{"formula": "VPt3", "sg": "Pm-3m", "case": "Sn substituting for Pt, 1 in 24", "xc": "PBEsol", "electronic DOS in a window of about ±0.4 eV centered on the Fermi energy [states/eV per atom]": 0.979, "electron spin polarization in an energy window around EF [%]": 71.72, "net spin magnetic moment per cell [Bohr magnetons]": 12.8, "highest spin magnetic moment among all atomic sites [Bohr magnetons]": 1.631}
{"formula": "SrRhNiGa2", "sg": "I-4m2", "case": "neutral C interstitial, 25-atom cell", "xc": "r2SCAN+SOC", "electronic DOS in a window of about ±0.4 eV centered on the Fermi energy [states/eV per atom]": 0.439}
{"formula": "Al5Mn2V", "sg": "I4/mmm, tetragonal", "xc": "mBEEF", "remark": "doubtful", "electronic DOS in a window of about ±0.4 eV centered on the Fermi energy [states/eV per atom]": 0.381, "electron spin polarization in an energy window around EF [%]": -20.87, "highest spin magnetic moment among all atomic sites [Bohr magnetons]": 2.656}
{"formula": "Cu4Pt2Co", "sg": "Immm, orthorhombic", "xc": "PBEsol", "electronic DOS in a window of about ±0.4 eV centered on the Fermi energy [states/eV per atom]": 0.792, "electron spin polarization in an energy window around EF [%]": -51.90, "highest spin magnetic moment among all atomic sites [Bohr magnetons]": 1.771}
{"formula": "Mn4GaAl3", "sg": "Pmmm", "case": "neutral Al-on-Mn antisite (next to 6 Al, 2 Ga and 4 Mn), 32-atom cell", "xc": "EV93", "electronic DOS in a window of about ±0.4 eV centered on the Fermi energy [states/eV per atom]": 0.546, "electron spin polarization in an energy window around EF [%]": -32.55, "net spin magnetic moment per cell [Bohr magnetons]": 37.22, "highest spin magnetic moment among all atomic sites [Bohr magnetons]": 2.676}
{"formula": "NiHf2As", "sg": "P2_1/m, monoclinic", "xc": "r2SCAN+rVV10", "electronic DOS in a window of about ±0.4 eV centered on the Fermi energy [states/eV per atom]": 0.585}
{"formula": "Pt2CuAl", "sg": "P4/mmm", "case": "Ag substituting for Cu, 1 in 8", "xc": "PBEsol", "electronic DOS in a window of about ±0.4 eV centered on the Fermi energy [states/eV per atom]": 0.214}
{"formula": "HfCoPtIn", "sg": "R3m", "case": "neutral Hf-on-Co antisite, 32-atom cell", "xc": "PBEsol", "electronic DOS in a window of about ±0.4 eV centered on the Fermi energy [states/eV per atom]": 0.628, "electron spin polarization in an energy window around EF [%]": 2.60, "net spin magnetic moment per cell [Bohr magnetons]": 3.256, "highest spin magnetic moment among all atomic sites [Bohr magnetons]": 1.289}